Simulation summary

r²SCAN+rVV10 predicts that Cu substituting for Ge in GeAs2Te4 (space group R-3m) (1 in 4) has a calculated widest gap near the Fermi level of 0.357 eV and a calculated gap between filled and empty levels of 0.000 eV.